DFT results

DFT-r2SCAN gives MoPt2-type Pt2W a formation energy of -0.35 eV per atom.
DFT-r2SCAN predicts that IrRhTh2P2 (Imm2, no. 44) has a formation energy of -1.42 eV per atom.
DFT-r2SCAN predicts that Chevrel phase Mo6LiSe8 (R-3, no. 148) has a formation energy of -0.69 eV per atom.
r²SCAN+rVV10 gives chalcopyrite CdGeAs2 (I-42d, no. 122) a formation energy of -0.13 eV per atom. In experiments on it, the formation enthalpy is -64.8 kJ/mol, or -0.168 eV/atom.
DFT-r2SCAN gives Fe2LiO3 (Immm, no. 71) a formation energy of -1.74 eV per atom.
DFT-r2SCAN predicts that CsRb2Cl3 (P-3m1) has a formation energy of -2.21 eV per atom.
DFT-r2SCAN predicts that NaRh2Si2 (I4/mmm) has a formation energy of -0.72 eV per atom.
optB86b-vdW predicts that AlPS4 (Cmcm) has a formation energy of -0.58 eV per atom.
r²SCAN+U predicts that NiCoO2 (R-3m) has a formation energy of -1.23 eV per atom.
DFT-r2SCAN gives In2TeSe (R-3m, no. 166) a formation energy of -0.45 eV per atom.
DFT-r2SCAN predicts that Co3PtN (Pm-3m) has a formation energy of -0.04 eV per atom.
DFT-r2SCAN predicts that SrPbC2O6 (Cm, no. 8) has a formation energy of -1.96 eV per atom.